A neutral Al-on-Zn antisite in Mg6ZnAl [P-6m2] (48-atom cell) was studied in HSE06, where its density of states within about 0.4 eV of the Fermi energy equals 0.337 states/eV per atom.
Te substituting for Sb in MgAgSb [I-4c2] (1 in 8) was studied in HSE06, where its density of states within about 0.4 eV of the Fermi energy equals 0.137 states/eV per atom.
NbW4CN4 [P3m1] was studied in LDA, where its density of states within about 0.4 eV of the Fermi energy equals 0.384 states/eV per atom.
Within PBEsol, Sn substituting for Al in Co2AlSi2 [P-3m1] (1 in 9) is found to have a density of states within about 0.4 eV of the Fermi energy of 0.325 states/eV per atom.
Within r2SCAN, Ag substituting for Mg in MgScCu4 [F-43m] (25% Ag) is found to have a density of states within about 0.4 eV of the Fermi energy of 0.493 states/eV per atom.
A Ru-for-Rh substitution (Ru_Rh) in Al₂Cu₂NiRhHf₂ [P4̄m2, tetragonal] (1/4 substitution) was studied in vdW-DF2, where its density of states within about 0.4 eV of the Fermi energy equals 0.536 states/eV per atom.
Within MS-B86bl, Nb4ZnC2P [P-6m2] is found to have a density of states within about 0.4 eV of the Fermi energy of 0.320 states/eV per atom.
Sn₃TaS₄Se₄ [Pm, monoclinic] was studied in HSE06+D3(BJ), where its density of states within about 0.4 eV of the Fermi energy equals 0.184 states/eV per atom.